Within HSE06 with spin-orbit coupling, SiSe$_{2}$ (space group I$\bar{4}$2d) is found to have a computed band-gap energy of 3.20 eV. Experiment gives SiSe2 (phase not stated) a band gap of 2.4 eV.
Ti$_{3}$BN (space group Cmcm) was studied in r2SCAN (remark: the magnetic order is undecided), where its net magnetization equals 0.09 μ_B/atom.
a (100)-oriented Na$_{2}$LiMg$_{2}$In$_{3}$ surface (space group P$\bar{4}$m2) was studied in r2SCAN, where its surface energy equals 0.42 J/m2.
Within r2SCAN, a (20$\bar{1}$)-oriented Ba$_{2}$YAg$_{5}$S$_{6}$ surface (space group C2/m) is found to have a surface energy of 0.55 J/m2.
Within HSE06, LiPbAt$_{3}$ (space group P3m1) is found to have a computed min. direct gap of 2.09 eV.
Within r2SCAN+U, ZnMnIn$_{4}$O$_{8}$ (space group F$\bar{4}$3m) (temperature: 300, grain: 50) is found to have a relative weight of four-phonon processes in the scattering of heat-conducting phonons at 300 K (r2SCAN+U Boltzmann transport) of 4.7 %, a Λ$_{50}$ (r2SCAN+U phonon BTE, 300 K) of 118.4 nm and a r2SCAN+U lattice thermal conductivity at 300 K for a grain size of 50 nm, normalized to the bulk value of 35 %.
Within HSE06, TlNdTe$_{2}$ (space group R$\bar{3}$m) (remark: 4f levels left out) is found to have a computed band-gap energy of 0.93 eV.
Within r2SCAN, Cu$_{4}$CdSn (space group F$\bar{4}$3m) is found to have a net magnetization of 0.00 μ_B/atom.